A defect pair of an oxygen self-interstitial and hafnium replacing lanthanum in hexagonal La2O3 (minimum-energy configuration at every charge state) was studied in DD-r2SCAN (remark: not checked against measurements), where its min eig(Pij), elastic dipole tensor, q = -1, EF − E_VBM = 0 (positive for expansion) equals 0.9 eV, its middle principal elastic dipole moment at charge -1, Fermi level at VBM (sign convention: positive expands the crystal) equals 0.9 eV and its highest elastic dipole principal value for the defect with charge -1, Fermi level at the top of the valence band (expansion positive) equals 7.6 eV.
Within HSE, a defect pair of a carbon vacancy and silicon on the carbon site in 4H-SiC (minimum-energy configuration at every charge state) (remark: not checked against measurements) is found to have an algebraically smallest eigenvalue of Pij, the elastic dipole tensor, in the 0 charge state (positive if the crystal expands) of 7.6 eV, an intermediate eigenvalue of the elastic dipole tensor in charge state 0 (positive for lattice expansion) of 9.2 eV and a highest principal component of the elastic dipole tensor, P_max (charge state 0, positive for expansion of the host) of 36.9 eV.
Within HSE, Ag on Zn's site next to Sn on Zn's site in wurtzite ZnO in P63mc (in its lowest form at each charge) (remark: not checked against measurements) is found to have a min eig(Pij), elastic dipole tensor, q = +1, EF − E_VBM = 0 (positive for expansion) of 11.8 eV, a middle principal elastic dipole moment at charge +1, Fermi level at VBM (sign convention: positive expands the crystal) of 18.8 eV and a highest elastic dipole principal value for the defect with charge +1, Fermi level at the top of the valence band (expansion positive) of 19.7 eV.
A defect pair of yttrium replacing zirconium and scandium replacing hafnium in HfZrO4 (hafnium zirconium oxide) in Pc (atomically ordered alloy, global-minimum geometry for each charge state q) was studied in DD-r2SCAN (remark: the pair may not be bound; not checked against measurements), where its min eig(Pij), elastic dipole tensor, q = -2, EF − E_VBM = 0 (positive for expansion) equals 5.7 eV, its middle principal elastic dipole moment at charge -2, Fermi level at VBM (sign convention: positive expands the crystal) equals 12.9 eV and its highest elastic dipole principal value for the defect with charge -2, Fermi level at the top of the valence band (expansion positive) equals 16.4 eV.
A defect pair of silicon replacing gallium and magnesium replacing gallium in hexagonal GaN (minimum-energy configuration at every charge state) was studied in r²SCAN (remark: not checked against measurements), where its algebraically smallest eigenvalue of Pij, the elastic dipole tensor, in the 0 charge state (positive if the crystal expands) equals -4.5 eV, its intermediate eigenvalue of the elastic dipole tensor in charge state 0 (positive for lattice expansion) equals -3.5 eV and its highest principal component of the elastic dipole tensor, P_max (charge state 0, positive for expansion of the host) equals -1.8 eV.
Within r²SCAN, an interstitial bromine atom in cubic CaF2 (minimum-energy geometry along the jump path) (remark: not checked against measurements) is found to have a min eig(Pij), elastic dipole tensor, q = -1, EF − E_VBM = 0 (positive for expansion) of 17.0 eV, a middle principal elastic dipole moment at charge -1, Fermi level at VBM (sign convention: positive expands the crystal) of 19.2 eV and a highest elastic dipole principal value for the defect with charge -1, Fermi level at the top of the valence band (expansion positive) of 27.9 eV.
An interstitial beryllium atom in cubic Y2O3 in Ia-3 (minimum-energy geometry along the jump path) was studied in r²SCAN (remark: a rival form or path lies close; not checked against measurements), where its min eig(Pij), elastic dipole tensor, q = +2, EF − E_VBM = 0 (positive for expansion) equals 4.2 eV, its middle principal elastic dipole moment at charge +2, Fermi level at VBM (sign convention: positive expands the crystal) equals 7.4 eV and its highest elastic dipole principal value for the defect with charge +2, Fermi level at the top of the valence band (expansion positive) equals 9.3 eV.
Within HSE, C on O's site next to Ca on Al's site in alpha-Al2O3 in R-3c (in its lowest form at each charge) (remark: the supercell may bias an open shell's anisotropy; not checked against measurements) is found to have a min eig(Pij), elastic dipole tensor, q = -1, EF − E_VBM = 0 (positive for expansion) of 18.3 eV, a middle principal elastic dipole moment at charge -1, Fermi level at VBM (sign convention: positive expands the crystal) of 30.1 eV and a highest elastic dipole principal value for the defect with charge -1, Fermi level at the top of the valence band (expansion positive) of 38.6 eV.
An interstitial iron atom in monoclinic HfO2 (minimum-energy configuration at every charge state) was studied in DD-r2SCAN (remark: the supercell may bias an open shell's anisotropy; not checked against measurements), where its min eig(Pij), elastic dipole tensor, q = +3, EF − E_VBM = 0 (positive for expansion) equals 1.4 eV, its middle principal elastic dipole moment at charge +3, Fermi level at VBM (sign convention: positive expands the crystal) equals 9.0 eV and its highest elastic dipole principal value for the defect with charge +3, Fermi level at the top of the valence band (expansion positive) equals 18.7 eV.
A defect pair of a carbon self-interstitial and substitutional germanium in C in Fd-3m (minimum-energy configuration at every charge state) was studied in DD-r2SCAN, where its min eig(Pij), elastic dipole tensor, q = +1, EF − E_VBM = 0 (positive for expansion) equals 43.2 eV, its middle principal elastic dipole moment at charge +1, Fermi level at VBM (sign convention: positive expands the crystal) equals 53.3 eV and its highest elastic dipole principal value for the defect with charge +1, Fermi level at the top of the valence band (expansion positive) equals 89.8 eV.
Within r²SCAN, a defect pair of an interstitial oxygen atom and substitutional silicon in Ge-I (minimum-energy configuration at every charge state) is found to have an algebraically smallest eigenvalue of Pij, the elastic dipole tensor, in the 0 charge state (positive if the crystal expands) of 0.7 eV, an intermediate eigenvalue of the elastic dipole tensor in charge state 0 (positive for lattice expansion) of 1.0 eV and a highest principal component of the elastic dipole tensor, P_max (charge state 0, positive for expansion of the host) of 13.2 eV.
Within DD-r2SCAN, a defect pair of sulfur replacing nitrogen and sulfur replacing nitrogen in BN in F-43m (minimum-energy configuration at every charge state) (remark: not checked against measurements) is found to have an algebraically smallest eigenvalue of Pij, the elastic dipole tensor, in the 0 charge state (positive if the crystal expands) of 48.8 eV, an intermediate eigenvalue of the elastic dipole tensor in charge state 0 (positive for lattice expansion) of 57.0 eV and a highest principal component of the elastic dipole tensor, P_max (charge state 0, positive for expansion of the host) of 60.1 eV.